When delta′-NbN (P6_3/mmc) (+2.4% biaxial strain in the (0001) plane) is calculated with LDA, the DOS near EF (about ±0.2 eV) is 0.252 states/eV per atom and the average band velocity magnitude at EF is 4.787 10⁵ m/s.

We ran PBE on Sn2SbVO6 (Pmm2) (on the lattice of Sn2SbNbO6) and found that its DOS near EF (about ±0.2 eV) is 0.263 states/eV per atom, its spin polarization near EF is 77.99 % and its maximum atom-resolved spin moment is 0.716 μB.

When CrWB2 (Amm2) (-1.2% biaxial strain in the (100) plane) is calculated with PBEsol, the DOS near EF (about ±0.2 eV) is 0.543 states/eV per atom, the average band velocity magnitude at EF is 4.316 10⁵ m/s and the avg. in-plane stress (+ = tension) is -8.348 GPa.

When NiHgO4 (Amm2) is calculated with PBEsol, the DOS near EF (about ±0.2 eV) is 0.480 states/eV per atom, the spin polarization near EF is -11.51 % and the maximum atom-resolved spin moment is 0.092 μB.

When Pd2Si (P6_3/mmc) (at 1.5 GPa) is calculated with PBEsol, the DOS near EF (about ±0.2 eV) is 0.454 states/eV per atom.

When ordered Hf0.5Zr0.5N (P4/nmm) (on the lattice of HfTiN2) is calculated with PBE, the DOS near EF (about ±0.2 eV) is 0.279 states/eV per atom.

We ran LDA on CdSnSe2 (P4mm) (on the lattice of CdSnS2) and found that its DOS near EF (about ±0.2 eV) is 0.324 states/eV per atom and its average band velocity magnitude at EF is 4.276 10⁵ m/s.

When Ni2Zn2SbAs (P4mm) is calculated with PBEsol, the DOS near EF (about ±0.2 eV) is 0.409 states/eV per atom, the isotropic shear modulus μ (Hill approximation) is 48.02 GPa, the VRH-averaged elastic modulus E is 128.0 GPa, the single-crystal elastic constant C11 is 169.2 GPa, the single-crystal elastic constant C12 is 125.2 GPa and the single-crystal elastic constant C13 is 87.07 GPa.

When ZrSi (Cmmm) (on the lattice of TiSi) is calculated with PBE, the DOS near EF (about ±0.2 eV) is 0.342 states/eV per atom.

When TaAl (Cmmm) (on the lattice of WAl) is calculated with revTPSS, the DOS near EF (about ±0.2 eV) is 0.434 states/eV per atom and the average band velocity magnitude at EF is 6.033 10⁵ m/s.

When Mo4FeCoB4 (P4/m) (+1% biaxial strain in the (110) plane) is calculated with revPBE, the DOS near EF (about ±0.2 eV) is 0.565 states/eV per atom, the spin polarization near EF is -12.62 % and the maximum atom-resolved spin moment is 1.929 μB.

We ran r2SCAN on Y2RhZn (P4/mmm) (+1.5% biaxial strain in the (001) plane) (remark: doubtful) and found that its DOS near EF (about ±0.2 eV) is 0.671 states/eV per atom and its average band velocity magnitude at EF is 4.887 10⁵ m/s.

We ran PBEsol on GeSnSSe (Amm2) (at 6 GPa) and found that its DOS near EF (about ±0.2 eV) is 0.030 states/eV per atom.

When ordered Sn0.25Si0.75 (C2/m) is calculated with SCAN, the DOS near EF (about ±0.2 eV) is 0.164 states/eV per atom.

When AlBP2 (P-3m1) (at 8 GPa) is calculated with PBE, the DOS near EF (about ±0.2 eV) is 0.278 states/eV per atom.

When Sr2Pd4As2SbP (P4mm) (+1.6% biaxial strain in the (100) plane) is calculated with rSCAN, the DOS near EF (about ±0.2 eV) is 0.421 states/eV per atom.